DFT results

When a neutral S-on-In antisite defect (SIn) (1-fold site) in In$_2$SiS$_3$ in P$\bar{1}$ (pure-element reservoirs, 36-atom supercell) is calculated with HSE (remark: doubtful: it includes the strain energy of another functional's geometry), the E$_f$ is 1.59 eV.

We ran r²SCAN on the (110) surface of TiW in Cmme (5.1 Å film) and found that its electron work function is 3.84 eV.

We ran HSE on IrAsTe(001) surface in P2$_1$/c (slab thickness = 9.3 Å) and found that its computed minimum direct energy gap is 0.685 eV.

We ran r²SCAN on TlMnVCl6 in P312 and found that its volume per atom is 27.7 Å³/atom.

We ran GGA-PBEsol on Cs$_3$RbBr$_4$F$_4$ in Amm2 and found that its ΔE$_f$ is -1.90 eV atom⁻¹.

When LaAuAgGe$_2$(100) surface in I$\bar{4}$m2 (slab thickness = 8.7 Å) is calculated with PBEsol+D3(BJ) (remark: doubtful: it includes the strain energy of another functional's geometry), the E$_{surf}$ is 1.72 J m⁻².

We ran GGA-PBEsol on Ga$_2$Al$_2$NP$_3$ in Cm and found that its incompressibility is 101 GPa.

When Ta$_2$Nb$_2$CN$_3$ in P$\bar{3}$m1 is calculated with PBEsol+DMFT, the long-time d-shell moment in the paramagnet (maximum over sites) is 0.068 μ_B and the max. instantaneous d moment is 1.645 μ_B.

When Be-site Al (AlBe) in BeSnPAs in Cc (site fraction 1/8) is calculated with HSE, the computed widest gap in the density of states around E$_F$ is 1.314 eV and the computed highest occupied to lowest unoccupied eigenvalue gap is 0.000 eV.

When AuAg2Sn4 in C2/m is calculated with GGA-PBEsol, the volume per atom is 22.6 Å³/atom.

We ran GGA-PBEsol on cubic spinel Zn$_2$GeO$_4$ and found that its density ρ is 6.112 g/cm³, its mean nearest-neighbour distance is 1.879 angstrom, its a is 8.345 angstrom and its mean bond length at the Zn site for 6-fold coordination is 2.095 angstrom. When Zn2GeO4 (R-3) is measured, the density is 4.823 g/cm³.

We ran r2SCAN+rVV10+SOC on Sn2Te3 in R-3m and found that its volume per atom is 31.9 Å³/atom.